Simulation summary

## A15 V3Ge [Pm-3n], on the lattice of V3Si
DFT (PBEsol) results
magnetization M: 0.00 μB per atom

## cubic RbTl2Bi [Fm-3m, no. 225]
DFT-LDA results
calculated E_g: 0.00 eV

## GaS (gallium(II) sulfide), isolated sheet
r2SCAN+SOC results
remark: without LO-TO splitting
top zone-centre optical mode: 363 cm-1

## hexagonal ZnSnN2 (zinc tin nitride) [P-6m2, no. 187]
DFT-LDA results
near-Fermi-level density of states (DOS, window half-width ≈ 0.2 eV): 0.224 states/eV per atom

## rhombohedral Rb3Au3Sb2 [R-3m, no. 166], -1.5% [0001] uniaxial strain
HSE06@PBE results
calculated E_g: 1.63 eV

## rhombohedral Bi4Se3 [R-3m, no. 166]
DFT (PBEsol) results
lattice constant a: 4.265 Å
c lattice constant: 39.47 Å
volumetric mass density: 8.596 g/cm³
average nearest-neighbor distance: 2.951 Å
experimental value: a = 4.27, c = 39.97 Å (laitakarite type)

## rhombohedral ordered AlSe0.5S0.5 [R3m, no. 160], -1.2% biaxial strain parallel to (0001)
PBE+D3(BJ) results
V/N: 22.5 Å³ per atom

## VWGe2Si2 [P4/mmm], -2% biaxial strain in the (001) plane
optB88-vdW results
near-Fermi-level density of states (DOS, window half-width ≈ 0.2 eV): 0.353 states/eV per atom
energy difference ΔE with respect to the unstrained lattice: 13.01 meV atom⁻¹
⟨σ_∥⟩ (tension positive): -7.362 GPa

## tetragonal ordered AlP0.5As0.5 [P-4m2, no. 115], in the unit cell of Ga2PAs
DFT-LDA results
electron effective mass: 0.33 mₑ

## tetragonal RhCoAl2 [P4/mmm, no. 123]
DFT (PBEsol) results
V/N: 12.3 Å³ per atom

## B6P [R-3m]
GLLB-SC results
orientationally averaged effective hole mass (harmonic average): 0.603 mₑ

## orthorhombic YB3O6 (yttrium metaborate) [Ibam, no. 72]
PET-OMat-S (machine-learned potential) results
V/N: 10.0 Å³ per atom